According to r2SCAN+rVV10 with HSE06 band edges, the Vac_Ag defect in RbAgSe4 in P212121, #19 (in the growth that favours it most) (remark: From another starting structure this defect rearranged the whole cell, so a lower form exists, its energies are upper limits, and its levels may be wrong) has a formation energy E_f of the defect with charge +1 for a Fermi level at the top of the valence band of 0.55 eV, a formation energy E_f of the defect with charge 0 for a Fermi level at the top of the valence band of 0.78 eV and a formation energy E_f of the defect with charge -1 for a Fermi level at the top of the valence band of 1.35 eV.

At the r2SCAN with HSE06 band edges level, the B_Si defect in 24R-SiC in R3m, #160 (site 3a at 0 0 0.71, in the growth that favours it most) (remark: further charges may be stable) shows a formation energy E_f of the defect with charge -1 for a Fermi level at the top of the valence band of 3.00 eV.

At the r2SCAN+rVV10 with HSE06 band edges level, the Mg_Al defect in Cu2GaAlTe4 in I-4, #82 (in the growth that favours it most) shows a formation energy E_f of the defect with charge 0 for a Fermi level at the top of the valence band of 0.74 eV and a formation energy E_f of the defect with charge -1 for a Fermi level at the top of the valence band of 0.78 eV.

At the r2SCAN+rVV10 with HSE06 band edges level, the Vac_Ca defect in SrCa2BiN in P4/mmm, #123 (in the growth that favours it most) shows a formation energy E_f of the defect with charge 0 for a Fermi level at the top of the valence band of 2.38 eV, a formation energy E_f of the defect with charge -1 for a Fermi level at the top of the valence band of 2.38 eV and a formation energy E_f of the defect with charge -2 for a Fermi level at the top of the valence band of 2.40 eV.